With r2SCAN+D3(BJ), we obtain for CBrN (I4mm, no. 107) (at 4 GPa) a frequency of the lowest Γ-point optical mode (negative values denote imaginary frequencies) of 182.2 cm⁻¹.

With PET-OMAD-S (machine-learned potential), we obtain for NaHg2LaP2 (P-3m1, no. 164) (remark: doubtful: it relaxed to a cell whose proportions differ from the given one's by over 8%) a frequency of the lowest Γ-point optical mode (negative values denote imaginary frequencies) of 44.50 cm⁻¹.

Calculations on TiIrRhAl (I-4m2) with DFT (PBEsol) yield a frequency of the lowest Γ-point optical mode (negative values denote imaginary frequencies) of 140.4 cm⁻¹.

With rVV10, we obtain for InSeS (C2/m, no. 12) a frequency of the lowest Γ-point optical mode (negative values denote imaginary frequencies) of 53.83 cm⁻¹.